Computed values

In2GaAl2P3Sb2 (C2) / SevenNet-0+D3(BJ) (machine-learned potential) / volume per atom: 25.4 Å^3/atom
Sc4Mo4B5C (P1) / DFT-LDA (remark: doubtful: it includes the strain energy of another functional's geometry) / excess enthalpy over a mechanical mixture of C2/m Sc2Mo2C3 and C2/m Sc2Mo2B3: 10.15 meV atom⁻¹
scandium(III) sulfide (R-3), zirconium-for-scandium substitution (site 1 of 3), 1 out of 12 / GGA-PBEsol (remark: doubtful) / total spin magnetic moment of the cell: 0.116 μB / largest local spin magnetic moment μ_spin: 0.021 μB
Mg2Pd3Zn (P4/mmm) / r2SCAN meta-GGA / heat of formation: -0.68 eV atom⁻¹
YNiGe2 (Cmcm) / HSE06 hybrid DFT / density of states within about 0.2 eV of the Fermi energy: 0.312 states/eV per atom
La3Zn2 (I4/mmm), (101) surface, 11.0 Å film / HSE06 hybrid DFT / electron work function: 3.07 eV
Y8GaSe4S3 (R-3m) / PET-OMAD-S (machine-learned potential) / heat of formation: -1.85 eV atom⁻¹
Ta3GaC2 (P63/mmc), neutral Ta vacancy (3-fold site), 48-atom cell / GGA-PBEsol / density of states within about 0.4 eV of the Fermi energy: 0.276 states/eV per atom
Pt4AuSn (P2_1/m) / r2SCAN+SOC / calculated bandgap: 0.00 eV
Y3Cu4Si4 (C2/m), Li substituting for Cu, 1 in 12 / PET-OMat-S (machine-learned potential) / substitutional energy: 0.10 eV
Ba2IrZnO6 (Fm-3m), F substituting for O, 1 in 18 / r2SCAN meta-GGA (remark: not the ground state) / total spin magnetic moment of the cell: 8 μB / largest local spin magnetic moment μ_spin: 1.234 μB
Ca3Ni2Zn2Sb4 (P-3m1), neutral nickel vacancy, pure-element reservoirs, 33-atom supercell / r2SCAN meta-GGA / formation energy E_f: 0.12 eV